{"compound": "Bi2AlGaO6", "space_group": "Cm", "method": "HSE06", "average bond length from Ga to its 5 closest atoms [Å]": 1.935, "average bond length from Al to its 5 closest atoms [Å]": 1.870}